{"formula": "SiO2(101) (α-cristobalite, 4.9 single silanols/nm²)", "case": "band of the bend of OH bonded to Si (mixed with the Si-O stretch of OH bonded to Si; the lower in wavenumber of 2 such; 4 modes per cell) at the reacting site before the step O-H* + SiMe3Cl → O-SiMe2Cl* + CH4, supercell cross-section 1.6 nm²", "xc": "rev-vdW-DF2", "remark": "not checked against measurements", "infrared band strength per cell for out-of-plane polarisation [km/mol]": 330}
{"formula": "otherwise H-covered Si(001)-2×1", "case": "band of the symmetric Sn-H stretch of SnH3 bonded to Ge (one mode per cell) at the reacting site after the step SnH4(g) → SnH3* + H* (at the two atoms of one dimer (bare Ge and bare Ge)), 2.4 nm² cell", "xc": "r2SCAN+rVV10", "remark": "not checked against measurements; this method's intensities are noisy on Si and Ge, and weak ones by twofold or more; the product may have lower forms", "infrared band strength per cell for out-of-plane polarisation [km/mol]": 49}
{"formula": "β-Si3N4(0001) with 6.0 NH2 and 6.0 NH per nm²", "case": "band of the N-H stretch of hydrogen-bonded NH bonded to two Si (one mode per cell) at the reacting site after the step N-HfCl3* + NH3 → N-HfCl2(NH2)* + HCl (earlier: HfCl4 binds at N-H and loses Cl as HCl), 1.5 nm² cell", "xc": "r2SCAN+rVV10", "remark": "not checked against measurements; the product may have lower forms", "infrared band strength per cell for out-of-plane polarisation [km/mol]": 40}
{"formula": "(NH2 + H)/GaN(10-10) at full coverage (one NH2 atop each surface Ga, one H atop each surface N)", "case": "band of the Ga-N stretch of NH2 bonded to Ga (mixed with the antisymmetric Ga-N stretch of NH bonded to three Ga; skeletal bend at NH bonded to three Ga; 6 modes per cell), supercell cross-section 1.0 nm²", "xc": "r2SCAN+rVV10", "remark": "not checked against measurements", "infrared band strength per cell for out-of-plane polarisation [km/mol]": 110}